Calculated properties

Q: What does DFT (PBEsol) give for half-Heusler titanium cobalt antimonide (F-43m, no. 216) (-2.4% uniaxial strain along [110])?
A: The low-frequency dielectric constant is 30.2.

Task: estimate the HSE06 hybrid DFT result for enargite-type copper(I) tetrathiophosphate.
Answer: calculated band gap 2.14 eV

Q: What does rVV10 give for MoWS2Te2 (P-6m2, no. 187) (-4.5% uniaxial strain along [1-100])?
A: The strain energy E_s is 23.64 meV/atom and the uniaxial stress (+ tensile, − compressive) is -7.527 GPa.

Q: What does DFT (PBE) give for Pb3SnSe4 (Cmmm, no. 65)?
A: The distance from Se to its farthest first-shell neighbor is 3.118 Å.

Q: What does RPBE give for Ga (Cmce)?
A: The D(E) averaged from about 0.2 eV below to about 0.2 eV above E_F is 0.220 states/eV per atom.

Task: estimate the DFT (PBEsol) result for a sheet of TiSnS4 (on the lattice of HfSnS4).
Answer: average nearest-neighbor distance ⟨d_NN⟩ 2.478 Å, thickness d from the bottommost to the topmost atom 2.816 Å and ⟨d_NN⟩ (Ti site, 6-fold coordination) 2.461 Å

Q: What does rev-vdW-DF2 give for PdAsSe (Immm, no. 71) (at 5 GPa)?
A: The D(E) averaged from about 0.2 eV below to about 0.2 eV above E_F is 0.556 states/eV per atom.

Q: What does revPBE give for B2 AuMg (Pm-3m)?
A: The D(E) averaged from about 0.2 eV below to about 0.2 eV above E_F is 0.293 states/eV per atom and the avg. Fermi velocity v_F is 13.28 10⁵ m/s.

Q: What does optB88-vdW give for Fe5Mn4Pt (P4/mmm)?
A: The calculated band gap is 0.00 eV.

Task: estimate the DFT (PBEsol) result for a sheet of CoBr2 (+1.5% biaxial strain in its plane).
Answer: average nearest-neighbor distance ⟨d_NN⟩ 2.542 Å, thickness d from the bottommost to the topmost atom 2.803 Å, shortest Br–X distance (X in the first shell) 2.542 Å and distance from Br to its farthest first-shell neighbor 2.542 Å

Task: estimate the r2SCAN meta-GGA result for Na2K2OI2 (I4/mmm, no. 139) (remark: doubtful).
Answer: reciprocal of the direction-averaged inverse hole effective mass 1.610 m_0

Task: estimate the PBE+D3(BJ) result for HfSn3S8 (P-3m1).
Answer: calculated density 4.894 g cm⁻³, average nearest-neighbor distance ⟨d_NN⟩ 2.567 Å, length of lattice vector a 7.314 Å, unit cell dimension c 5.794 Å and ⟨d_NN⟩ (S site, 3-fold coordination) 2.577 Å